{"compound": "CuCd2GaSe4", "space_group": "I-42m", "system": "holes", "method": "HSE06 with spin–orbit coupling", "absolute Seebeck coefficient S(T = 900 K) at doping level N = 1e+18 cm⁻³ [μV K⁻¹]": 704, "absolute Seebeck coefficient S(T = 900 K) at doping level N = 1e+19 cm⁻³ [μV K⁻¹]": 508, "absolute Seebeck coefficient S(T = 900 K) at doping level N = 1e+20 cm⁻³ [μV K⁻¹]": 314, "absolute Seebeck coefficient S(T = 900 K) at doping level N = 1e+21 cm⁻³ [μV K⁻¹]": 149}
{"compound": "GaN/In0.3125Al0.4375Ga0.25N on ZnO(0001)", "method": "HSE06 with spin–orbit coupling", "conduction band step from GaN to In₀.₃₁₂₅Al₀.₄₃₇₅Ga₀.₂₅N [eV]": -0.315}
{"compound": "IrMnSrO₆", "space_group": "No. 149", "method": "r2SCAN+U", "V_zz(Ir) [×10²¹ V/m²]": 9.29, "EFG asymmetry parameter η at the Ir site": 0.00, "abs(C_Q) for Ir [MHz]": 183, "max. NQR freq. (Ir) [MHz]": 91.7}
{"compound": "W₄BiO₁₂", "space_group": "No. 69", "method": "r2SCAN+U", "mean atomic volume [A^3/atom]": 13.3}
{"compound": "Bi₂VHf₆", "space_group": "No. 189", "method": "r2SCAN with spin–orbit coupling", "MAE/V [MJ/m³]": 0.20, "anisotropy energy E_ani [meV per magnetic atom]": 0.25}
{"compound": "CsAgCu2Br6", "space_group": "P-1", "method": "r2SCAN+rVV10", "formation energy per atom [eV per atom]": -0.70}
{"compound": "WZr on SiO₂", "method": "r²SCAN", "remark": "a learned potential made the glass; the effective work function missed its lab check", "work of separation W_sep without relaxation [J/m^2]": 2.548}
{"compound": "PdNi₂CoN", "space_group": "No. 123", "method": "r2SCAN with spin–orbit coupling", "m_L(Pd) with spins along the a direction [μB]": 0.028}
{"compound": "BiSb₃Te₆", "space_group": "No. 166", "system": "valence-band holes", "method": "r2SCAN with spin–orbit coupling", "remark": "The undoped crystal's own electrons and holes change the coefficient by 10 μV/K or more up to 10¹⁸ per cm³ at 300 K, up to 10¹⁹ at 600 K and up to 10²⁰ at 900 K, and the second set's often at heavier doping and lower temperature too. Those values hang on the gap, and on giving electrons and holes the same relaxation time. r2SCAN usually makes a gap too narrow. HSE06 gives these bands a gap of 0.14 eV", "absolute Seebeck coefficient S(T = 900 K) at doping level N = 1e+18 cm⁻³ [μV K⁻¹]": 49}
{"compound": "SnAg₂Te₂Se", "space_group": "No. 36", "method": "r2SCAN+rVV10", "rms vibrational amplitude of Ag in the a direction at 298 K [Å]": 0.208, "√⟨u_b²⟩ of Ag at 298 K [Å]": 0.214, "root-mean-square displacement of silver along the c axis at 298 K [Å]": 0.208, "rms vibrational amplitude of Sn in the a direction at 298 K [Å]": 0.132, "√⟨u_b²⟩ of Sn at 298 K [Å]": 0.132, "root-mean-square displacement of tin along the c axis at 298 K [Å]": 0.126}
{"compound": "Mn₃Ag₂S₆", "space_group": "No. 12", "method": "r2SCAN with spin–orbit coupling", "orbital moment μ_L of Ag for spins parallel to [1 0 −0.60] [μB]": 0.007}
{"compound": "RhTlRbCl₆", "space_group": "No. 149", "method": "r2SCAN+rVV10 shifted to the HSE06 gap", "refractive index at a wavelength of 589 nm": 0.90, "α_direct at λ = 589 nm [per μm]": 15}
{"compound": "SrAgScTe3", "space_group": "P21/m", "method": "r2SCAN with spin–orbit coupling", "remark": "The undoped crystal's own electrons and holes change the coefficient by 10 μV/K or more up to 10¹⁸ per cm³ at 600 K and up to 10¹⁹ at 900 K, and the second set's often at heavier doping and lower temperature too. Those values hang on the gap, and on giving electrons and holes the same relaxation time. r2SCAN usually makes a gap too narrow. HSE06 gives these bands a gap of 0.81 eV", "undoped Seebeck coefficient at 900 K in the density-of-states scattering model [μV K⁻¹]": 3}
{"compound": "LaSc2NiIr2Sn3", "space_group": "Amm2", "method": "r²SCAN", "V_zz(Ir) [×10²¹ V/m²]": 39.5, "EFG asymmetry parameter η at the Ir site": 0.02, "abs(C_Q) for Ir [MHz]": 779, "max. NQR freq. (Ir) [MHz]": 389}
{"compound": "amorphous ZnSnO3", "system": "Mn on Sn's site, mean over sites", "method": "HSE06", "remark": "this method failed its lab check; a learned potential made the glass", "(0/−) CTL above the VBM [eV]": 1.43, "(0/−) CTL below the CBM [eV]": 1.07}
{"compound": "cuspidine (Ca₄Si₂O₇F₂)", "system": "O-on-F antisite, site 4e at 0.43 0.51 0.6, in the growth that favours it most", "method": "r2SCAN with HSE06 band edges", "ΔH_f (E_F = E_VBM + E_g/2) [eV]": 0.25}
{"compound": "tetragonal TaP(001) on top of rhombohedral Ba₂PCl(101̄4)", "method": "r2SCAN+rVV10", "shortest interfacial contact distance [Å]": 3.11, "interfacial dipole energy [eV]": 1.76}
{"compound": "Au₂Pt₂La₇", "space_group": "No. 44", "method": "r²SCAN", "V_zz(Au) [×10²¹ V/m²]": -20.9, "EFG asymmetry parameter η at the Au site": 0.35, "abs(C_Q) for Au [MHz]": 277, "max. NQR freq. (Au) [MHz]": 141}
{"compound": "B-niobium pentoxide", "system": "O interstitial, in the growth that favours it most", "method": "r2SCAN with HSE06 band edges", "ΔE_f(q = +2) with the Fermi energy at the VBM [eV]": -0.01, "ΔE_f(q = +1) with the Fermi energy at the VBM [eV]": 1.12}
{"compound": "Ca3Fe4Mo6O24", "space_group": "P-1", "method": "r²SCAN", "magnetic Curie temperature [K]": 103, "mean-field ordering temperature [K]": 248, "paramagnetic Curie–Weiss temperature [K]": 7.8, "magnon energy bandwidth [meV]": 209, "spin-wave stiffness constant D [meV Å²]": 67, "exchange stiffness constant [pJ/m]": 0.69}
{"compound": "AlCaSr", "space_group": "No. 62", "method": "r²SCAN", "average on-site plus induced spin moment μ_s per Al [μB]": 0.34}
{"compound": "GaIrMnTi", "space_group": "No. 119", "method": "r²SCAN", "abs(C_Q) for Mn [MHz]": 6.09, "max. NQR freq. (Mn) [MHz]": 1.83, "V_zz(Ir) [×10²¹ V/m²]": -1.43, "EFG asymmetry parameter η at the Ir site": 0.00, "abs(C_Q) for Ir [MHz]": 28.1, "max. NQR freq. (Ir) [MHz]": 14.1}
{"compound": "KZnAs", "space_group": "P63/mmc", "system": "electrons", "method": "r2SCAN with spin–orbit coupling", "peak relaxation-time-normalized power factor at 600 K [×10¹⁰ W/(m K² s)]": 16}
{"compound": "Co₃Zr₂Sc", "space_group": "No. 123", "method": "r2SCAN with spin–orbit coupling", "MAE/V [MJ/m³]": 0.093, "anisotropy energy E_ani [meV per magnetic atom]": 0.019, "μ₀H_a [T]": 0.89}